DFT-r2SCAN predicts that Zn₄Cu₂IrRh in P4/mmm has a formation energy of -0.27 eV per atom.